DFT results

r2SCAN+rVV10 run on AgC6 [P6/mmm] finished: density of states within about 0.2 eV of the Fermi energy = 0.126 states/eV per atom
PW91 run on ordered Ta₀.₅Nb₀.₅C [R-3m] finished: density of states within about 0.2 eV of the Fermi energy = 0.348 states/eV per atom, mean Fermi velocity ⟨vF⟩ = 7.079 10⁵ m/s
r2SCAN run on Th2Ga [I4/mcm] finished: density of states within about 0.2 eV of the Fermi energy = 0.888 states/eV per atom
revTPSS run on InBSb₂ [P-4m2] (remark: doubtful) finished: density of states within about 0.2 eV of the Fermi energy = 0.125 states/eV per atom
r2SCAN run on ordered Zr₀.₂₅Ti₀.₇₅Si₀.₇₅Ge₀.₂₅ [Pm], -1.5% biaxial strain in the (010) plane finished: density of states within about 0.2 eV of the Fermi energy = 0.249 states/eV per atom
LDA run on Pb₂ScAu [Fm-3m] finished: density of states within about 0.2 eV of the Fermi energy = 0.819 states/eV per atom, mean Fermi velocity ⟨vF⟩ = 4.980 10⁵ m/s
PBE run on Fe₄TaLaSi₄ [C2/m] finished: density of states within about 0.2 eV of the Fermi energy = 0.837 states/eV per atom
LDA run on BiSnBr [P3m1] (remark: doubtful) finished: density of states within about 0.2 eV of the Fermi energy = 0.441 states/eV per atom